Calculated properties

A V_{Mo}× center (site 2 of 2) in hexagonal MoN in P6₃/mmc (32-atom supercell) was studied in DFT (PBE), where its mean outward relaxation of the nearest neighbours around the defect equals 0.007 Å and its largest host-atom relaxation distance equals 0.093 Å. Within PBE+D3(BJ), a V_{Ga}× center (site 3 of 4) in trigonal ordered GaTe₀.₅Se₀.₅ in P3m1 (32-atom supercell) is found to have a mean outward relaxation of the nearest neighbours around the defect of -0.610 Å and a largest host-atom relaxation distance of 1.736 Å. Within r2SCAN meta-GGA, a V_{Zn}× center in orthorhombic PtAgCuZn in Pmm2 (32-atom supercell) is found to have a mean outward relaxation of the nearest neighbours around the defect of -0.029 Å and a largest host-atom relaxation distance of 0.120 Å. Within DFT (PBEsol), a neutral S vacancy in MgZn3S2Se2 in Amm2 (32-atom cell) is found to have a mean outward relaxation of the nearest neighbours around the defect of -0.189 Å and a largest host-atom relaxation distance of 0.648 Å.